Computed values

BrCs6H4I (No. 12) | r2SCAN+rVV10 | E_f -0.87 eV atom⁻¹
InO4Ta (No. 12), +0.75% strain applied along the [010] axis | DFT-r2SCAN | ε(0) 15.3
Pt2S2Te4Zr (No. 156), at p = 1 GPa | M06-SX | computed band-gap energy 0.00 eV
Mg3O8V2 (No. 64), +3.6% strain applied along the [001] axis | DFT-HSE06 | computed band-gap energy 4.95 eV; vs experiment: unstrained Mg3O8V2 (Cmce): optical gap 3.85 eV (fundamental absorption boundary, optical absorption)
CuGa5Te8 (No. 111) | PBEsol+D3(BJ) | computed minimum vertical band gap 0.299 eV
MgCdSnS3 (P3m1), +0.5% biaxial strain in the (11-20) plane | DFT-r2SCAN | lowest Γ-point phonon frequency excluding acoustic modes (imaginary reported as negative) 52.60 cm-1
GePdSiTi (No. 31) | DFT-PBEsol | cell length a 3.497 Å | length of lattice vector b 5.586 Å | c 6.413 Å | mass per unit volume 6.759 g/cm^3 | mean nearest-neighbour distance 2.563 Å
AuCoTa (No. 194) | MACE-MPA-0 (machine-learned potential) | volume per atom 15.1 Å3/atom
Au2VZr5 (No. 115) | BEEF-vdW (remark: not the ground state) | volume per atom 20.2 Å3/atom
Cd2RaSb2 (No. 164) | PET-MAD-S 1.6 (machine-learned potential) (remark: without LO-TO splitting) | highest Γ-point phonon frequency 145 cm-1
Sr2SCl2 (R-3m) | PET-OMat-S+D3(BJ) (machine-learned potential) | volume per atom 29.3 Å3/atom
ordered CdSe0.6Te0.4 (No. 44) | bond-order (force field) | volume per atom 29.9 Å3/atom
AlNi2Si (No. 225) | SevenNet-l3i5 (machine-learned potential) | E_f -0.55 eV atom⁻¹
Ga5IrLa (No. 123), with the lattice vectors of LaCoGa5 | DFT (LDA) | average DOS within approximately ±0.2 eV of the Fermi level 0.288 states/eV per atom
Ga4GeSb2Te (I-42m) | DFT (LDA) | volume per atom 26.7 Å3/atom
KO4Rb2V (No. 121), at p = 2.5 GPa | r2SCAN+D3(BJ)-ATM | volume per atom 19.0 Å3/atom